PBE0@PBE predicts that ordered In0.5Ga0.5S0.375Se0.625 (P3m1) has a theoretical smallest direct gap of 1.909 eV.